Benchmark for Sc3CrO6 (R-3)

Lattice constant c. In the lab it is 10.22 Å. Calculations give 10.28 Å with GGA-PBE, 10.38 Å with RPBE, 10.22 Å with MS2, 10.22 Å with PBE0, 10.18 Å with r2SCAN+D4, 10.21 Å with r²SCAN, 10.15 Å with GGA-PBEsol, 10.23 Å with optB88-vdW, 10.16 Å with AM05, 10.03 Å with LDA, 10.29 Å with rVV10, 10.22 Å with r2SCAN+U, 10.18 Å with r2SCAN+D3 and 10.22 Å with HSE.

Lattice constant a. Experiment gives 8.82 Å. Calculations give 8.648 Å with LDA, 8.747 Å with vdW-DF-cx, 8.753 Å with PBE0, 8.853 Å with rVV10, 8.729 Å with GGA-PBEsol, 8.748 Å with r2SCAN+D3, 8.777 Å with rev-vdW-DF2, 8.773 Å with r2SCAN+U, 8.771 Å with r²SCAN, 8.753 Å with r2SCAN+rVV10, 8.753 Å with HSE, 8.821 Å with B3LYP, 8.765 Å with vdW-DF3-opt2 and 8.823 Å with GGA-PBE.